Simulation summary

Q: What does DFT (r2SCAN) give for Na<sub>4</sub>BiIn<sub>3</sub>S<sub>8</sub> (R-3m, rhombohedral) (T/K = 300)?
A: The lattice thermal conductivity within one 100 nm grain (a) is 1.6 W/(m K), the lattice thermal conductivity within one 100 nm grain (b) is 1.6 W/(m K) and the lattice thermal conductivity within one 100 nm grain (c) is 0.79 W/(m K).

Q: What does r2SCAN+rVV10 give for antimony telluride (P-3m1, trigonal)?
A: The vibrational free energy (50 K) is 15 meV/atom, the vibrational free energy (100 K) is 7 meV/atom, the vibrational free energy (200 K) is -26 meV/atom, the vibrational free energy (298 K) is -70 meV/atom, the vibrational free energy (600 K) is -250 meV/atom and the vibrational free energy (1000 K) is -549 meV/atom.

Q: What does r2SCAN+rVV10 give for In<sub>4</sub>Se<sub>3</sub>S (P6<sub>3</sub>mc, hexagonal)?
A: The mean on site force constant (In) is 131 N/m, the mean on site force constant (Se) is 116 N/m and the mean on site force constant (S) is 110 N/m.

Q: What does r2SCAN + SOC give for holes in the valence band of Cs(NH<sub>3</sub>)NH<sub>2</sub> (Pnma, orthorhombic) (remark: The holes are so heavy that they may hop rather than move in bands, which the calculation assumes)?
A: The Seebeck coefficient at 900 K (doping 1e+18 per cm³) is 816 μV/K, the Seebeck coefficient at 900 K (doping 1e+19 per cm³) is 618 μV/K, the Seebeck coefficient at 900 K (doping 1e+20 per cm³) is 419 μV/K and the Seebeck coefficient at 900 K (doping 1e+21 per cm³) is 215 μV/K.

Q: What does HSE06 + SOC give for electrons in Ga2SiS (I-42d)?
A: The Seebeck coefficient at 600 K (doping 1e+18 per cm³) is -640 μV/K, the Seebeck coefficient at 600 K (doping 1e+19 per cm³) is -443 μV/K, the Seebeck coefficient at 600 K (doping 1e+20 per cm³) is -251 μV/K and the Seebeck coefficient at 600 K (doping 1e+21 per cm³) is -102 μV/K.

Task: estimate the HSE06 + SOC result for holes in the valence band of Cd<sub>2</sub>TeSe (R3m, rhombohedral).
Answer: Seebeck coefficient at 900 K (doping 1e+18 per cm³) 496 μV/K, Seebeck coefficient at 900 K (doping 1e+19 per cm³) 372 μV/K, Seebeck coefficient at 900 K (doping 1e+20 per cm³) 194 μV/K and Seebeck coefficient at 900 K (doping 1e+21 per cm³) 74 μV/K

Task: estimate the r2SCAN + SOC result for free carriers (electrons) in BaAu<sub>2</sub>Se<sub>2</sub> (I4<sub>1</sub>/amd, tetragonal).
Answer: Seebeck coefficient at 900 K (doping 1e+18 per cm³) -595 μV/K, Seebeck coefficient at 900 K (doping 1e+19 per cm³) -397 μV/K, Seebeck coefficient at 900 K (doping 1e+20 per cm³) -207 μV/K and Seebeck coefficient at 900 K (doping 1e+21 per cm³) -69 μV/K

Q: What does r2SCAN + SOC give for holes in the valence band of tellurium dioxide (C2/c, monoclinic)?
A: The Seebeck coefficient at 900 K (doping 1e+18 per cm³) is 688 μV/K, the Seebeck coefficient at 900 K (doping 1e+19 per cm³) is 490 μV/K, the Seebeck coefficient at 900 K (doping 1e+20 per cm³) is 296 μV/K and the Seebeck coefficient at 900 K (doping 1e+21 per cm³) is 131 μV/K.